First-principles data

1. reaction Cu(acac)2* → Cu(acac)* + acac* on Al-terminated θ-CuAl2(001) precovered with 1.1 acac per nm², 1.83 nm² cell, acac: acetylacetonate: r2SCAN+rVV10//rev-vdW-DF2 (remark: the same calculation in rev-vdW-DF2 missed its lab check on clean surfaces' barriers; the barrier may be far too high, as the path may not begin at the reactant's lowest pose; the surface itself rearranges) energy of the transition state relative to the gas-phase reactant -3.44 eV
2. bond-breaking step NH3* → NH2* + H* on bromine-precovered molybdenum (110), 3.6 Br nm⁻², 1.12 nm² surface supercell: rev-vdW-DF2 (remark: this method missed its lab check on clean surfaces' barriers; any barrier to entering the layer is left out) energy of the transition state relative to the gas-phase reactant -0.37 eV
3. elementary step HCOOH* → COOH* + H* on CO-covered Rh(111) with 6.0 preadsorbed CO per nm², 1.01 nm² surface supercell: optB88-vdW//rev-vdW-DF2 (remark: the same calculation in rev-vdW-DF2 missed its lab check on clean surfaces' barriers; any barrier to entering the layer is left out) energy of the transition state relative to the gas-phase reactant -0.44 eV
4. dissociation of adsorbed O2 into 2 adsorbed O atoms on Ir(111) at an O precoverage of 5.8 nm⁻², 1.03 nm² surface supercell: rev-vdW-DF2 (remark: this method missed its lab check on clean surfaces' barriers; any barrier to entering the layer is left out) energy of the transition state relative to the gas-phase reactant -1.15 eV